DFT results

Calculations on trigonal LiInZrBr₆ (#163) with r2SCAN+SOC yield a valence-band spin splitting of 0.00 meV, a spin-splitting parameter α of the valence band of 0.00 eV Å, a magnitude of the conduction-band spin splitting of 0.00 meV and a coefficient α of the linear-in-k spin splitting in the conduction band of 0.00 eV Å.

With r2SCAN+SOC, we obtain for monoclinic Ca₃SiN₃H (#15) a valence-band spin splitting of 0.00 meV, a spin-splitting parameter α of the valence band of 0.00 eV Å, a magnitude of the conduction-band spin splitting of 0.00 meV and a coefficient α of the linear-in-k spin splitting in the conduction band of 0.00 eV Å.

Calculations on monoclinic Rb₁₁O₅Br (#12) with r2SCAN+SOC yield a valence-band spin splitting of 0.00 meV, a spin-splitting parameter α of the valence band of 0.00 eV Å, a magnitude of the conduction-band spin splitting of 0.00 meV and a coefficient α of the linear-in-k spin splitting in the conduction band of 0.00 eV Å.

Calculations on triclinic TlPb₂AlF₈ (#2) with r2SCAN+SOC yield a valence-band spin splitting of 0.00 meV, a spin-splitting parameter α of the valence band of 0.00 eV Å, a magnitude of the conduction-band spin splitting of 0.00 meV and a coefficient α of the linear-in-k spin splitting in the conduction band of 0.00 eV Å.

Calculations on monoclinic NaAgAs₂O₆ (#15) with r2SCAN+SOC yield a valence-band spin splitting of 0.00 meV, a spin-splitting parameter α of the valence band of 0.00 eV Å, a magnitude of the conduction-band spin splitting of 0.00 meV and a coefficient α of the linear-in-k spin splitting in the conduction band of 0.00 eV Å.

Calculations on orthorhombic ScTaRh₂Bi₂ (#31) with r2SCAN+SOC yield a valence-band spin splitting of 14 meV, a spin-splitting parameter α of the valence band of 0.42 eV Å, a magnitude of the conduction-band spin splitting of 110 meV and a coefficient α of the linear-in-k spin splitting in the conduction band of 0.67 eV Å.

Calculations on Cs2K3NaCl6 (C2/m) with r2SCAN+SOC yield a valence-band spin splitting of 0.00 meV, a spin-splitting parameter α of the valence band of 0.00 eV Å, a magnitude of the conduction-band spin splitting of 0.00 meV and a coefficient α of the linear-in-k spin splitting in the conduction band of 0.00 eV Å.

Calculations on SrCaPb2Cl8 (P2/m) with r2SCAN+SOC yield a valence-band spin splitting of 0.00 meV, a spin-splitting parameter α of the valence band of 0.00 eV Å, a magnitude of the conduction-band spin splitting of 0.00 meV and a coefficient α of the linear-in-k spin splitting in the conduction band of 0.00 eV Å.

Calculations on cubic Ru₂Sb₂O₇ (#227) with r2SCAN+SOC yield a valence-band spin splitting of 0.00 meV, a spin-splitting parameter α of the valence band of 0.00 eV Å, a magnitude of the conduction-band spin splitting of 0.00 meV and a coefficient α of the linear-in-k spin splitting in the conduction band of 0.00 eV Å.

Calculations on trigonal FrLu₃F₁₀ (#156) with r2SCAN+SOC yield a valence-band spin splitting of 11 meV and a magnitude of the conduction-band spin splitting of 0.00 meV.

Calculations on hexagonal Cs₆K₃GaSb₄ (#194) with r2SCAN+SOC yield a valence-band spin splitting of 0.00 meV, a spin-splitting parameter α of the valence band of 0.00 eV Å, a magnitude of the conduction-band spin splitting of 0.00 meV and a coefficient α of the linear-in-k spin splitting in the conduction band of 0.00 eV Å.

Calculations on orthorhombic BaYAgS₃ (#63) with r2SCAN+SOC yield a valence-band spin splitting of 0.00 meV, a spin-splitting parameter α of the valence band of 0.00 eV Å, a magnitude of the conduction-band spin splitting of 0.00 meV and a coefficient α of the linear-in-k spin splitting in the conduction band of 0.00 eV Å.